DFT results

r2SCAN+U run on Ni2FeSbO6 (R3) finished: shear modulus = 93 GPa, Young modulus = 241 GPa
DFT (r2SCAN) run on Sc2Ni3Si (P63/mmc) finished: shear modulus = 85 GPa, Young modulus = 216 GPa
DFT (r2SCAN) run on SnCo4 (I4/m) finished: shear modulus = 63 GPa, Young modulus = 167 GPa
r2SCAN+U run on V3Al4MgB4O16 (Pm) finished: shear modulus = 117 GPa, Young modulus = 291 GPa